First-principles data

According to r2SCAN+U+rVV10, Mn$_{3}$Si$_{2}$O$_{9}$ (Cm) has a bulk modulus B$_{0}$ of 58 GPa.
According to PBEsol, LaYFe$_{2}$Rh$_{2}$GeSi$_{3}$ (P4mm) has a bulk modulus B$_{0}$ of 145 GPa.
According to r2SCAN+rVV10, AlPS$_{4}$ (aluminum thiophosphate) (P-42c) has a bulk modulus B$_{0}$ of 20 GPa.
At the r2SCAN level, Hf$_{2}$TaC$_{2}$N (P6$_{3}$/mmc) shows a bulk modulus B$_{0}$ of 284 GPa.
At the r2SCAN level, Fe$_{3}$PdSb$_{4}$ (P6$_{3}$/mmc) shows a bulk modulus B$_{0}$ of 75 GPa.
At the r2SCAN level, KGd4H3Br8 (P-6m2) shows a bulk modulus B$_{0}$ of 17 GPa.
According to PBEsol, LiV$_{3}$Mo$_{6}$N$_{12}$ (P2$_{1}$/c) has a bulk modulus B$_{0}$ of 267 GPa.
According to r2SCAN+U, SrMn$_{3}$O$_{4}$ (P6$_{3}$mc) has a bulk modulus B$_{0}$ of 98 GPa.
According to r2SCAN, Nb3Mn3ZnGeSi (P-6) has a bulk modulus B$_{0}$ of 146 GPa.
According to r2SCAN, Os$_{6}$B$_{5}$ (P6$_{3}$/mmc) (no spin) has a bulk modulus B$_{0}$ of 377 GPa.